formula	case	functional	remark	result
amorphous Si$_3$N$_4$, surface groups: 4.3 NH$_2$/nm² + 4.3 NH/nm²	HfCl4 adsorbed on a full inhibitor layer of benzoic acid (bound by PhCOOH + NH2* → C7H5O2* + NH3; 4.3 per nm²), 1.16 nm² cell, gas at 10 Pa	transition-state theory on rev-vdW-DF2//r2SCAN+rVV10	not checked against measurements; one patch of a glass that a learned potential made; the slab has a lower form; with estimated vibrations	log10 of the equilibrium fractional coverage by the intact molecule, ignoring reactions (250 °C) -10.2
a-Al$_2$O$_3$ with an OH site density of 7.2 sites/nm²	MoO2Cl2 adsorbed on a full inhibitor layer of butanoic acid (bound by nPrCOOH + OH* → C4H7O2* + H2O; 4.5 per nm²), 1.11 nm² cell, gas at 10 Pa	transition-state theory on HSE06-D3(BJ)//r2SCAN+rVV10	not checked against measurements; one patch of a glass that a learned potential made; the slab has a lower form; with estimated vibrations	log10 of the equilibrium fractional coverage by the intact molecule, ignoring reactions (400 °C) -9.3
TiN(111) capped by 1 ML O in the next-layer N positions, with one in three O bearing H	tetrakis(dimethylamido)molybdenum adsorbed, 0.93 nm² cell, gas at 10 Pa	transition-state theory on optB88-vdW//r2SCAN+rVV10	not checked against measurements; a lower, reacted state exists	log10 of the equilibrium fractional coverage by the intact molecule, ignoring reactions (250 °C) -2.0
a-SiO$_2$ with an OH site density of 4.1 sites/nm²	Mo(CO)6 adsorbed on a full inhibitor layer of methanesulfonic acid (bound by MeSO3H + OH* → CH3SO3* + H2O; 3.4 per nm²), less one molecule per cell,, 1.45 nm² cell, gas at 10 Pa	transition-state theory on ωB97M-V//r2SCAN+rVV10	not checked against measurements; one patch of a glass that a learned potential made; the slab has a lower form; with estimated vibrations	log10 of the equilibrium fractional coverage by the intact molecule, ignoring reactions (250 °C) -4.6
clean Ru(0001)	RuO4 adsorbed on a full inhibitor layer of HCOOH (bound by HCOOH → CHO2* + ½ H2; 7.6 per nm²), 1.57 nm² cell, gas at 10 Pa	transition-state theory on rev-vdW-DF2//r2SCAN+rVV10	not checked against measurements; with estimated vibrations	log10 of the equilibrium fractional coverage by the intact molecule, ignoring reactions (250 °C) -3.0
clean W(110)	tricarbonyl(trimethylenemethane)ruthenium adsorbed on a full inhibitor layer of acetylacetone (enol) (bound by Hacac → C5H7O2* + ½ H2; 2.7 per nm²), 1.48 nm² cell, gas at 10 Pa	transition-state theory on optB88-vdW//r2SCAN+rVV10	not checked against measurements; with estimated vibrations	log10 of the equilibrium fractional coverage by the intact molecule, ignoring reactions (250 °C) -8.9
a-HfO$_2$ with an OH site density of 6.7 sites/nm²	tetrakis(tert-butoxo)hafnium adsorbed on a full inhibitor layer of butanethiol (bound by BuSH + OH* → C4H9S* + H2O; 3.3 per nm²), less one molecule per cell,, 1.19 nm² cell, gas at 10 Pa	transition-state theory on optB88-vdW//r2SCAN+rVV10	not checked against measurements; crowded by its periodic images; one patch of a glass that a learned potential made; with estimated vibrations	log10 of the equilibrium fractional coverage by the intact molecule, ignoring reactions (250 °C) -4.1
clean Cu(111)	bis(ethylcyclopentadienyl)ruthenium adsorbed on a full inhibitor layer of hexafluoroacetylacetone (enol) (bound by Hhfac → C5HO2F6* + ½ H2; 2.7 per nm²), less one molecule per cell,, 1.48 nm² cell, gas at 10 Pa	transition-state theory on r2SCAN+rVV10	not checked against measurements; the inhibitors move aside, over an unknown barrier; with estimated vibrations	log10 of the equilibrium fractional coverage by the intact molecule, ignoring reactions (250 °C) -1.4
clean Mo(110)	methoxytrimethylsilane adsorbed, 1.12 nm² cell, gas at 10 Pa	transition-state theory on optB88-vdW//r2SCAN+rVV10	not checked against measurements	log10 of the equilibrium fractional coverage by the intact molecule, ignoring reactions (250 °C) -5.4